Calculations on Ga on the Pt site in cesium tetrachloroplatinate (Cs2PtCl4) (P4/mmm) (on 1 of 4 sublattice sites) with HSE06 yield a substitution energy E_sub of 0.12 eV.
With r²SCAN+SOC, we obtain for Zr substituting for Au in L12 AuCu3 (Pm-3m) (1 in 8) a substitution energy E_sub of 0.35 eV.
With r2SCAN, we obtain for the (110) surface of YAuAgAl (F-43m) (4.8 Å thick film) a ⟨dNN⟩ of 2.719 Å, a film thickness (nucleus to nucleus) of 2.834 Å and a closest atom–atom distance of 2.600 Å.
With r2SCAN, we obtain for Sr2CaAu2 (P4/mbm) a density of states within about 0.4 eV of the Fermi energy of 0.565 states/eV per atom.